Task: estimate the DFT-r2SCAN result for HfZrO4 (Cmmm).
Answer: formation energy -3.81 eV per atom

Q: What does PBEsol+D3 give for InGa5Sb6 (No. 146) (remark: doubtful: it includes the strain energy of another functional's geometry)?
A: The formation energy is -0.10 eV per atom.